DFT results

| formula | system | method | remark | jump barrier into an adjacent zirconium vacancy [eV] |
|---|---|---|---|---|
| Pd_Zr substitutional defect in amorphous Zr41Si11N48 | mean of the per-site values | PBEsol on r²SCAN geometries | not checked against measurements; a learned potential made the glass; other atoms move most in some hops; some hops don't start from their lowest state; sites were chosen for an easy hop of the host's atom | 0.62 |